DFT results

compound & space group & case & theory & result \\
\hline
AlGaSe$_{2}$ & #8 & - & DFT (LDA) & wavenumber of the lowest-lying optical phonon at the Brillouin zone centre (negative if imaginary) 52.28 cm⁻¹ \\
Ta$_{2}$Al & #194 & - & DFT-r2SCAN & wavenumber of the lowest-lying optical phonon at the Brillouin zone centre (negative if imaginary) 34.16 cm⁻¹ \\
NaGaS$_{2}$ & #164 & - & WC & wavenumber of the lowest-lying optical phonon at the Brillouin zone centre (negative if imaginary) 128.4 cm⁻¹ \\
VIr$_{2}$Zn & #123 & - & PET-OMat-S (machine-learned potential) & wavenumber of the lowest-lying optical phonon at the Brillouin zone centre (negative if imaginary) 78.84 cm⁻¹ \\
BaCaSb$_{2}$N$_{2}$ & #115 & - & PET-MAD-S 1.6 (machine-learned potential) & wavenumber of the lowest-lying optical phonon at the Brillouin zone centre (negative if imaginary) -57.05 cm⁻¹ \\
Ga2AlNP2 & I-4m2 & +1.5% uniaxial strain along [001] & DFT-r2SCAN & wavenumber of the lowest-lying optical phonon at the Brillouin zone centre (negative if imaginary) 126.0 cm⁻¹; isotropic average of the lattice thermal conductivity tensor at room temperature 27.54 W/(m·K); κ$_{L}$ (⊥ c, 300 K) 30.11 W/(m·K); Tr(κ$_{L}$)/3 at room temperature with zero isotopic mass variance 28.28 W/(m·K) \\
HfNiAg & #107 & - & DFT-PBEsol & wavenumber of the lowest-lying optical phonon at the Brillouin zone centre (negative if imaginary) 139.2 cm⁻¹; phonon resistivity ρ$_{ph}$ perpendicular to c at room temperature 11.99 μΩ cm; c-axis ρ$_{e}$-ph at room temperature 17.34 μΩ cm; electron-phonon interaction constant lambda 0.197; 300 K electron mean free path 12.15 nm \\
PbMg4Se5 & Imm2 & - & PET-OMat-S+D3(BJ) (machine-learned potential) & wavenumber of the lowest-lying optical phonon at the Brillouin zone centre (negative if imaginary) 26.45 cm⁻¹ \\
LaHfIr2 & P4/mmm & - & HISS & wavenumber of the lowest-lying optical phonon at the Brillouin zone centre (negative if imaginary) 79.56 cm⁻¹ \\
TiPt$_{8}$ & #139 & - & GFN1-xTB (tight binding) & wavenumber of the lowest-lying optical phonon at the Brillouin zone centre (negative if imaginary) 75.14 cm⁻¹ \\
EuAgSeF & #129 & +3% uniaxial strain parallel to [110] & PET-OMat-S (machine-learned potential) & wavenumber of the lowest-lying optical phonon at the Brillouin zone centre (negative if imaginary) 35.64 cm⁻¹ \\
CdZn$_{2}$Te$_{3}$ & #9 & -0.75% (001) biaxial strain & DFT-PBEsol & wavenumber of the lowest-lying optical phonon at the Brillouin zone centre (negative if imaginary) 34.79 cm⁻¹ \\